{"formula": "ZrScPSe", "sg": "R3m, no. 160", "xc": "GGA-PBEsol", "remark": "doubtful", "ρ(300 K) [micro-ohm cm]": 40}